WO₃ (tungstia) in P2₁/c, #14, (1 0 2)-oriented surface, top layer O, then O and W | r2SCAN meta-GGA | vertical relaxation of surface oxygen (negative towards the centre of the slab): 0.56 angstrom
La₂Si₂O₇ (lanthanum pyrosilicate) in P1, #1, As_{Si}, on the 1a site, fractional coordinates 0.46, 0.87, 0.05 | r²SCAN with HSE06 band edges | photoluminescence linewidth at 300 K for recombination of a valence-band hole with the defect in charge state -3: 0.70 eV
orthorhombic Sr2Si in Pnma, (101) surface, ending in Sr over SrSi, from the bulk band edges | r2SCAN meta-GGA | IP: 2.39 eV
Nb5Ge in Cmmm, (001) surface, ending in half a plane of Nb2Ge over 3 Nb | r2SCAN meta-GGA | vertical relaxation of surface germanium (negative towards the centre of the slab): -0.07 angstrom